formula; symmetry; case; method; remark; result
ferroelectric LiNbO3; R3c; Pb substituting for Li, 1 in 8; DFT (PBE); -; "cell length a 5.335 Å; length of lattice vector c 13.95 Å; average distance from the impurity site to the 6 nearest atoms 2.522 Å; change in average atomic volume 5.421 %"
CoAlO3; R-3; (0001) surface, 12.9 Å film; TPSS; -; E_vac − E_VBM 6.1 eV
Ag2S; Cmcm; N substituting for S, 1 in 8; SCAN; doubtful; "total magnetic moment per cell 0.447 Bohr magnetons; maximum site-projected spin moment 0.125 Bohr magnetons"
Ga4TeSe3; P3m1, No. 156; zinc-for-gallium substitution (site 2 of 4), 1 in 16; PBE+D3(BJ); doubtful; ΔE_sub 0.6 eV
MgAlInO4; R3m, No. 160; -; LAK; doubtful; harmonic mean of the directional hole effective masses 2.596 mₑ
paradamite (HZn2AsO5); -; silicon-for-arsenic substitution, 1 in 4; MACE-MPA-0 (machine-learned potential); -; ΔE_sub -3.4 eV
Al3CuAg; P3m1, No. 156; -; EAM (force field); -; min. optical phonon freq. at Γ (imag. as negative) 83.81 1/cm
rutile HfO2; -; nitrogen-for-oxygen substitution, 1 in 16; DFT (PBEsol); -; ΔE_sub 5.4 eV